| formula | space group | method | enthalpy of formation [eV/atom] |
|---|---|---|---|
| Cl5FeNi | C2/c, #15 | r2SCAN+U+rVV10 | -1.0 |
| Ca2Ni3Sn5 | Cmc21 | r²SCAN | -0.4 |
| CsSr2AtO6 | R3 | r²SCAN | -1.7 |
| Rb2Pb2Ge2O7 | P-3m1 | r²SCAN | -1.8 |
| Cm2SeF4 | R-3m, #166 | r²SCAN | -3.8 |
| AgAsS3 | Pnma, #62 | r2SCAN+rVV10 | 0.0 |
| Cr2Cs4S5 | P-1, #2 | r2SCAN+rVV10 | -1.2 |
| DyPSe4 | P-1, #2 | r2SCAN+rVV10 | -1.0 |
| BrI3Mn2 | P3m1, #156 | r2SCAN+U+rVV10 | -0.9 |
| In3PaTe6Y2 | C2/m, #12 | r2SCAN+rVV10 | -1.0 |
| MgHF | Pmn21 | r²SCAN | -2.0 |
| Ag2F8HgRu | P2/m, #10 | r²SCAN | -1.6 |